DFT results

At the LAK on r2SCAN geometries level, an O atom (bonded to 1 In, 1 Ga and 1 Zn; 3.14 Å from the defect) at interstitial H (charge +1; as a hydroxyl; nearest metals Ga at 2.4 Å, In at 2.6 Å, Zn at 3.2 Å, Zn at 3.4 Å and Ga at 3.8 Å) in InGaZnO$_4$ (amorphous, low density, 5.24 g/cm³) (remark: such values missed their lab check; a learned potential made the glass; the structure isn't a minimum in HSE06) shows a ¹⁷O quadrupolar coupling constant C_Q of 3.79 MHz.

According to LAK on r2SCAN geometries, an O atom (bonded to 2 In and 2 Zn; 3.31 Å from the defect) at an O vacancy holding one H (charge +1; as H on metal; the missing O was bonded to 2 In and 1 Zn; nearest metals Zn at 1.9 Å, In at 1.9 Å, In at 2.1 Å, Zn at 3.4 Å and Zn at 3.5 Å) in amorphous In-Zn mixed oxide with a molar In-to-Zn ratio of 1:1 (remark: such values missed their lab check; a learned potential made the glass) has a ¹⁷O quadrupolar coupling constant C_Q of -2.26 MHz.

According to HSE06 on r2SCAN geometries, an O atom (bonded to 4 In; 3.84 Å from the defect) at an O vacancy holding two H (charge 0; as two H on metals; the missing O was bonded to 4 In; nearest metals In at 2.0 Å, In at 2.2 Å, In at 2.3 Å, In at 2.6 Å and In at 3.7 Å) in amorphous In2O3 (remark: such values missed their lab check; a learned potential made the glass) has a ¹⁷O quadrupolar coupling constant C_Q of -2.57 MHz.

According to LAK on r2SCAN geometries, an O atom (bonded to 2 Ga and 1 Zn; 3.39 Å from the defect) at interstitial H (charge -1; as H on metal; nearest metals Zn at 1.8 Å, In at 1.8 Å, Ga at 2.6 Å, Zn at 2.9 Å and Zn at 3.0 Å) in a-InGaZnO (In:Ga:Zn = 1:3:2) (remark: such values missed their lab check; a learned potential made the glass; usually not the lowest form at this charge) has a ¹⁷O quadrupolar coupling constant C_Q of 5.03 MHz.

According to HSE06 on r2SCAN geometries, an O atom (bonded to 1 Ga and 2 Zn; 3.25 Å from the defect) at an O vacancy (charge +2; the missing O was bonded to 1 In, 1 Ga and 2 Zn; nearest metals Zn at 1.8 Å, In at 2.3 Å, Zn at 2.5 Å, Zn at 3.0 Å and Ga at 3.1 Å) in a-InGaZnO (In:Ga:Zn = 1:1:2) (remark: such values missed their lab check; a learned potential made the glass; includes a lasting rearrangement of the glass) has a ¹⁷O quadrupolar coupling constant C_Q of 4.65 MHz.

At the HSE06 on r2SCAN geometries level, an O atom (bonded to 3 In at 2.03 to 2.09 Å) in a-InGaZnO (In:Ga:Zn = 3:2:1) (pristine, quenched model 1) (remark: such values missed their lab check; a learned potential made the glass) shows a ¹⁷O quadrupolar coupling constant C_Q of 5.36 MHz.

At the HSE06 on r2SCAN geometries level, an O atom (bonded to 4 Zn; to 3 Zn without the defect; 3.35 Å from the defect) at interstitial H (charge -1; as a hydroxyl; nearest metals Zn at 2.5 Å, Ga at 2.5 Å, In at 2.6 Å, Zn at 2.6 Å and Zn at 2.9 Å) in a-InGaZnO (In:Ga:Zn = 1:3:6) (remark: such values missed their lab check; a learned potential made the glass; metals trap two of the electrons, and in HSE06 such forms are almost never as stable as charge +1; includes a lasting rearrangement of the glass) shows a ¹⁷O quadrupolar coupling constant C_Q of -1.87 MHz.

At the r2SCAN level, an O atom (bonded to 1 In, 1 Ga and 2 Zn; 2.62 Å from the defect) at interstitial H (charge -1; as H on metal; nearest metals Zn at 1.6 Å, Zn at 1.7 Å, Zn at 2.9 Å, Ga at 3.2 Å and In at 3.5 Å) in amorphous In-Ga-Zn oxide (In:Ga:Zn = 1:1:4) (remark: such values missed their lab check; a learned potential made the glass; usually not the lowest form at this charge; includes a lasting rearrangement of the glass; the sign means little, as η is near 1) shows a ¹⁷O quadrupolar coupling constant C_Q of -2.60 MHz and a η$_Q$ of 0.91.